Simulation summary

## monoclinic (P21/c) Hf0.5Zr0.5O2 with Al on 6.25% of the cation sites and compensating vacancies on 1.56% of the O sites, clamped to the polar phase's (111) plane at +3% biaxial strain, in its own lowest orientation, one quasi-random Hf15Zr15Al2O63 cell
r2SCAN+rVV10 results
remark: not checked against measurements
smallest pseudocubic lattice constant: 4.981 angstrom
intermediate pseudocubic lattice parameter: 5.136 angstrom
longest pseudocubic lattice parameter: 5.296 angstrom

## alpha-quartz silica (P3₂21, no. 154), vacant Si site (VSi), charge -3, spin 1/2, about C1 symmetry, nucleus: Si with 4 O at 1.61 to 1.62 Å, part of the defect, 3.88 Å from the atom with the most spin
r2SCAN on HSE06 geometries results
remark: HSE06, which gave the structure, may spread the hole too far
spin density integrated over the atom's Voronoi cell: 0.000 electrons

## CrB-type niobium monoboride (Cmcm, no. 63)
r2SCAN+SOC results
remark: not checked against measurements
ballistic conductance per unit area across the (111) plane: 0.498 ×10¹⁵ S/m²
mean ballistic G/A, averaged over all planes: 0.515 ×10¹⁵ S/m²

## BH(OH)₂ → B(OH)₂ + H (gas phase)
ωB97M-V//ωB97X-D3(BJ) results
remark: not checked against measurements
bond dissociation energy (BDE) at 0 K: 4.55 eV

## bare Cu(111) slab, Al atom (bonded to F and 2 C, and to 2 Cu of the surface) of intact adsorbed AlMe2F, areal coverage of 1.14 per square nanometer
PBEsol ΔSCF on r2SCAN+rVV10 geometries results
remark: not checked against measurements
core-level Al 2p3/2 binding-energy shift (relative to Al bonded to F and 2 C in gaseous AlMe2F, after adding the adsorbate-free surface's work function): -2.98 eV

## 8-formula-unit CaTiO₃ perovskite supercell with 2 La substituted for Ca and 2 Sc for Ti, single SQS, zero stress, space group P1, pseudocubic axes with a ≤ b ≤ c
DFT-LDA results
remark: the same calculation in PBEsol on the r2SCAN+rVV10 structure missed its lab check
high-frequency dielectric constant along a: 5.84
relative permittivity at optical frequencies for E ∥ b: 5.76
c-axis electronic dielectric constant: 5.78

## gaseous Nb(OH)4, name: tetrahydroxoniobium
binary-encounter-Bethe (BEB) theory on Hartree-Fock orbitals with an ωB97M-V threshold results
remark: not checked against measurements; Hartree-Fock's electronic state may differ from DFT's
total electron-impact ionization cross section at 8 eV: 0.0963 Å²
total electron-impact ionization cross section at 10 eV: 0.298 Å²
total electron-impact ionization cross section at 12 eV: 0.472 Å²
total electron-impact ionization cross section at 15 eV: 1.07 Å²
total electron-impact ionization cross section at 20 eV: 3.14 Å²
total electron-impact ionization cross section at 30 eV: 6.58 Å²

## the aqueous oxidation of the Ge-Ge bond of GeH(GeH3)F-GeH3 (a cluster model of germanium) by peracetic acid, 3 further explicit waters, etchant at 1 mol/L, an alternative to the lowest path found, one-step oxidation
LC-ωPBE-D3(BJ)/SMD//B3LYP-D4 results
remark: this method missed its lab check; ωB97M-V's barriers for Ge and SiGe are far above those from measured etch rates
largest free energy barrier at 25 °C measured from the reactants or any preceding minimum: 146.9 kJ/mol

## tetragonal tungsten disilicide (I4/mmm, no. 139), free-standing 1.26 nm diameter [100] nanowire, wire stoichiometry W₁₀Si₂₀, 30 atoms in the 1D unit cell
r2SCAN meta-GGA results
remark: this method missed its lab check on elements' work functions
work function: 4.67 eV

## gas-phase reaction RuF₃(NH₂)⁻ → RuF₃⁻ + NH₂
ωB97M-V//ωB97X-D3(BJ) results
remark: not checked against measurements
dissociation energy D_0: 2.90 eV

## NH₂/NH-terminated β-Si₃N₄(0001) (6.0 NH₂ nm⁻², 6.0 NH nm⁻²), band of the C-H stretch of CH2 bonded to C and N (the higher in wavenumber of 2 such; 2 modes per cell) at the reacting site after the step N-H* + Hf(NEtMe)4 → N-Hf(NEtMe)3* + HNEtMe, cell area 1.5 nm²
DFT (PBEsol) results
remark: not checked against measurements; the product may have lower forms; rough, from few k-points
in-plane infrared intensity Ix + Iy per cell: 40 km/mol

## acetic acid adsorbed on bare monoclinic ZrO2(-111), intact molecule, surface coverage 0.75 nm^-2
r2SCAN+rVV10 results
remark: at best metastable, as a reacted form is lower in r2SCAN+rVV10
E_def,surf: 1.04 eV
adsorbate preparation energy: 2.39 eV
interaction term of the adsorption energy, with adsorbate and surface in their deformed geometries: -5.04 eV
change in nonlocal dispersion energy on adsorption: -0.35 eV